DFT results

According to r2SCAN+rVV10, Y3ScO in R-3m, No. 166 has a density of states within about 0.4 eV of the Fermi energy of 1.157 states/eV per atom. At the r2SCAN level, La6InAu11Ag3Ga9 in C222, No. 21 shows a density of states within about 0.4 eV of the Fermi energy of 0.519 states/eV per atom. At the r2SCAN level, the v_Ru^0 defect (next to 8 Ti) in Ti2Ru3Ga in P4/mmm, No. 123 (supercell size: 24 atoms) (remark: doubtful) shows a density of states within about 0.4 eV of the Fermi energy of 0.518 states/eV per atom. At the PBEsol level, W3CoB3 in Cmcm shows a density of states within about 0.4 eV of the Fermi energy of 0.425 states/eV per atom.